| compound | symmetry | case | method | remark | result |
|---|---|---|---|---|---|
| Rh | Fm-3m | free-standing 3.08 nm thick (111) film, 14 atomic layers, 300 K, current along [1-21] | PBEsol + non-self-consistent spin-orbit coupling on rescaled r²SCAN geometries | not checked against measurements; functionals differ widely on its moments | ballistic conductance per width 70.7 G₀/nm; ballistic conductance per cross-sectional area 1.79 ×10¹⁵ S/m²; ratio to the bulk's ballistic conductance per area 0.788; ratio to the bulk's conductivity (at the same constant relaxation time) 0.659 |
| cubic molybdenum | Im$\bar{3}$m, cubic | freestanding 0.67-nm-thick (110)-oriented thin film, 3 atomic layers, with 7.1 H atoms/nm² adsorbed in an ordered layer on the top face, 300 K, current along [001] | PBEsol on rescaled r²SCAN geometries | not checked against measurements | ballistic conductance per width (Fermi level shifted by -0.2 eV) 10.8 G₀/nm; ballistic conductance per width (Fermi level shifted by -0.1 eV) 10.6 G₀/nm; ballistic conductance per width (Fermi level shifted by +0.1 eV) 11.7 G₀/nm; ballistic conductance per width (Fermi level shifted by +0.2 eV) 12.2 G₀/nm |
| cubic cobalt monoaluminide | Pm$\bar{3}$m, cubic | freestanding 0.8-nm-thick (110)-oriented thin film, 4 atomic layers, with 8.9 F atoms/nm² adsorbed in an ordered layer on the top face, 300 K, current along [001] | r²SCAN on rescaled PBEsol geometries | not checked against measurements | ballistic conductance per width (Fermi level shifted by -0.2 eV) 9.71 G₀/nm; ballistic conductance per width (Fermi level shifted by -0.1 eV) 9.58 G₀/nm; ballistic conductance per width (Fermi level shifted by +0.1 eV) 7.55 G₀/nm; ballistic conductance per width (Fermi level shifted by +0.2 eV) 6.60 G₀/nm |
| MoSi2 | I4/mmm | free-standing 0.78 nm thick (001) film, 6 atomic layers, both faces Si-terminated and cut 1.29 Å above the next Mo layer, with 9.7 Cl atoms/nm² adsorbed in an ordered layer on the top face, 300 K, current along [110] | RPBE on rescaled r²SCAN geometries | not checked against measurements; the adsorbed atoms are so close that they probably repel and overlap | ballistic conductance per width 6.03 G₀/nm; ballistic conductance per cross-sectional area 0.592 ×10¹⁵ S/m²; ratio to the bulk's ballistic conductance per area 5.11; ratio to the bulk's conductivity (at the same constant relaxation time) 3.26 |
| NbAs | I41md | free-standing 1.77 nm thick (001) film, 12 atomic layers, unlike faces with the top one Nb-terminated, with 8.3 O atoms/nm² adsorbed in an ordered layer on the top face, 300 K, current along the less conductive in-plane <100> axis | RPBE on rescaled r²SCAN geometries | not checked against measurements | ballistic conductance per width (Fermi level shifted by -0.2 eV) 7.03 G₀/nm; ballistic conductance per width (Fermi level shifted by -0.1 eV) 6.26 G₀/nm; ballistic conductance per width (Fermi level shifted by +0.1 eV) 4.74 G₀/nm; ballistic conductance per width (Fermi level shifted by +0.2 eV) 5.44 G₀/nm |
| cubic titanium(III) nitride | Fm$\bar{3}$m, cubic | freestanding 0.85-nm-thick (100)-oriented thin film, 4 atomic layers, 300 K, current along [011] | PBEsol on rescaled r²SCAN geometries | not checked against measurements | ballistic conductance per width 14.0 G₀/nm; ballistic conductance per cross-sectional area 1.29 ×10¹⁵ S/m²; ratio to the bulk's ballistic conductance per area 1.02; ratio to the bulk's conductivity (at the same constant relaxation time) 0.859 |
| Pt | Fm-3m | free-standing 1.18 nm thick (100) film, 6 atomic layers, 300 K, current along [011] | PBEsol | not checked against measurements | ballistic conductance per width 24.4 G₀/nm; ballistic conductance per cross-sectional area 1.61 ×10¹⁵ S/m²; ratio to the bulk's ballistic conductance per area 0.753; ratio to the bulk's conductivity (at the same constant relaxation time) 0.521 |
| cubic scandium trialuminide | Pm$\bar{3}$m, cubic | freestanding 0.43-nm-thick (110)-oriented thin film, 3 atomic layers, both faces Al-terminated, 300 K, current along [001] | PBEsol on rescaled r²SCAN geometries | not checked against measurements; functionals differ widely on its moments | ballistic conductance per width 4.68 G₀/nm; ballistic conductance per cross-sectional area 0.839 ×10¹⁵ S/m²; ratio to the bulk's ballistic conductance per area 1.44; ratio to the bulk's conductivity (at the same constant relaxation time) 1.05 |